DFT results

| crystal | space group | case | functional | remark | result |
|---|---|---|---|---|---|
| AuCrZn2 | P4/mmm | - | r2SCAN+rVV10 | not the ground state | density of states within about 0.2 eV of the Fermi level 0.305 states/eV per atom; mean Fermi velocity 6.103 10⁵ m/s; spin polarisation near the Fermi level 25.44 %; largest spin moment on one atom 3.641 μB |
| SnTe2Zn | R-3m | - | SCAN | - | density of states within about 0.2 eV of the Fermi level 0.305 states/eV per atom; mean Fermi velocity 8.144 10⁵ m/s |
| AsBInN | P3m1 | cell parameters taken from InBNP | rev-vdW-DF2 | - | density of states within about 0.2 eV of the Fermi level 0.377 states/eV per atom |
| ScTaN2 | P63/mmc | +1.5% shear strain between [11-20] and [0001] | WC | - | density of states within about 0.2 eV of the Fermi level 0.017 states/eV per atom |
| PtSi | P63/mmc | - | PBEsol | - | density of states within about 0.2 eV of the Fermi level 0.346 states/eV per atom; mean Fermi velocity 9.004 10⁵ m/s; energy relative to the Pnma structure 106.3 meV/atom |
| Al2CoMnPt4 | R-3m | at 15 gigapascals | LDA | - | density of states within about 0.2 eV of the Fermi level 0.929 states/eV per atom; spin polarisation near the Fermi level -54.60 %; largest spin moment on one atom 3.423 μB |
| Ca2CuO3 | Immm | - | PBEsol | - | density of states within about 0.2 eV of the Fermi level 0.117 states/eV per atom |
| β-AuTi3 | Pm-3n | +1.6% biaxial strain parallel to (001) | WC | - | density of states within about 0.2 eV of the Fermi level 1.014 states/eV per atom; energy relative to the unstrained cell 6.446 meV/atom; mean in-plane stress, positive in tension 4.558 GPa |
| CHf2N | R-3m | +0.5% biaxial strain parallel to (0001) | PBEsol | - | density of states within about 0.2 eV of the Fermi level 0.220 states/eV per atom; mean Fermi velocity 9.072 10⁵ m/s; energy relative to the unstrained cell 1.047 meV/atom; mean in-plane stress, positive in tension 2.857 GPa |
| Ir3ZnN | Pm-3m | - | PW91 | - | density of states within about 0.2 eV of the Fermi level 0.776 states/eV per atom |
| Hf2Ta3C5 | C2/m | -3% uniaxial strain along [010], other dimensions held | LDA | - | density of states within about 0.2 eV of the Fermi level 0.273 states/eV per atom |
| S2SnTe2V | P-6m2 | - | PBE+D3(BJ) | - | density of states within about 0.2 eV of the Fermi level 0.304 states/eV per atom; spin polarisation near the Fermi level -18.09 %; largest spin moment on one atom 0.837 μB |
| β-CoH2O2 | - | -1.6% biaxial strain parallel to (0001) | r2SCAN+rVV10 | doubtful: the average over energy may be far from the value at the Fermi level itself, and can even change the other way | density of states within about 0.2 eV of the Fermi level 0.961 states/eV per atom |
| AgIn2 | R3m | at 0.5 gigapascals | LDA | - | density of states within about 0.2 eV of the Fermi level 0.359 states/eV per atom |
| N2TaV | P-6m2 | - | PBE | doubtful | density of states within about 0.2 eV of the Fermi level 0.088 states/eV per atom |
| PtS4Ta | P2/m | - | r2SCAN | - | density of states within about 0.2 eV of the Fermi level 0.530 states/eV per atom |
| CuO4Sn3 | Pmm2 | at 4.5 gigapascals | PBE+D3(BJ) | - | density of states within about 0.2 eV of the Fermi level 0.275 states/eV per atom; spin polarisation near the Fermi level 10.27 %; largest spin moment on one atom 0.082 μB |
| CoFe2Pd | R3m | cell parameters taken from Fe2CoNi | PBE | - | density of states within about 0.2 eV of the Fermi level 1.226 states/eV per atom; mean Fermi velocity 2.238 10⁵ m/s; largest spin moment on one atom 2.635 μB |
| PbGeAs2 | R3m | - | PBE+D3(BJ) | - | density of states within about 0.2 eV of the Fermi level 0.164 states/eV per atom; mean Fermi velocity 3.474 10⁵ m/s |
| As2CCa3Ti | P-6m2 | at 2 gigapascals | optB88-vdW | not the ground state | density of states within about 0.2 eV of the Fermi level 0.577 states/eV per atom; spin polarisation near the Fermi level 4.83 %; largest spin moment on one atom 0.673 μB |
| AuInP2 | R3m | - | PW91 | - | density of states within about 0.2 eV of the Fermi level 0.542 states/eV per atom; mean Fermi velocity 6.175 10⁵ m/s |
| AsMnRu | P-62m | +3% equibiaxial strain in (0001), other strain components zero | LAK | - | density of states within about 0.2 eV of the Fermi level 0.403 states/eV per atom; spin polarisation near the Fermi level 37.52 %; largest spin moment on one atom 4.099 μB; energy relative to the unstrained cell 24.49 meV/atom; mean in-plane stress, positive in tension 7.456 GPa |
| SnSi6C3 | Cm | at 6 GPa | PBEsol | - | density of states within about 0.2 eV of the Fermi level 0.208 states/eV per atom |
| MoN2V | P-6m2 | -1% biaxial strain parallel to (0001) | PBEsol | - | density of states within about 0.2 eV of the Fermi level 0.502 states/eV per atom; energy relative to the unstrained cell 4.167 meV/atom; mean in-plane stress, positive in tension -7.440 GPa |